Within r2SCAN+U, orthorhombic iron(II) sulfite (Pnma) is found to have a formation energy of -1.42 eV per atom.

cubic sulfur tetrachloride (I-43m) was studied in PBE+D3, where its formation energy equals -0.32 eV per atom.

trigonal germanium (P-3m1) was studied in r2SCAN, where its formation energy equals 0.09 eV per atom.

Within r2SCAN+U, monoclinic Na3Mn2Cl8 (C2/c) is found to have a formation energy of -1.69 eV per atom.

BaNd2ZnS5 (I4/mcm) was studied in r2SCANh, where its formation energy equals -2.15 eV per atom.

monoclinic MnFeF6 (P21/c) was studied in r2SCAN+U, where its formation energy equals -2.70 eV per atom.

Within r2SCAN+rVV10, monoclinic NaPd2AlO6 (Cm) is found to have a formation energy of -1.46 eV per atom.

Within r2SCAN, orthorhombic Ca4Pt4CuAg (Pmmm) is found to have a formation energy of -0.81 eV per atom.

Within r2SCAN, tetragonal Na2CuAlP2 (P-4m2) is found to have a formation energy of -0.57 eV per atom.

antiperovskite Mn3IrN was studied in r2SCAN, where its formation energy equals -0.51 eV per atom.

Within r2SCAN+rVV10, orthorhombic FeSeI (Pmn21) is found to have a formation energy of -0.28 eV per atom.

Within r2SCAN, trigonal OsCuAl3 (P3m1) is found to have a formation energy of -0.37 eV per atom.

tetragonal Na3Pd3Hg2 (I-42d) was studied in r2SCAN, where its formation energy equals -0.22 eV per atom.

hexagonal Zr2Mn4P3 (P-62m) was studied in r2SCAN, where its formation energy equals -0.91 eV per atom.

Within PBE, monoclinic Mn3CrS3Cl3 (C2/m) is found to have a formation energy of -0.82 eV per atom.

Within r2SCAN, YCuGe (P-6m2) is found to have a formation energy of -0.72 eV per atom.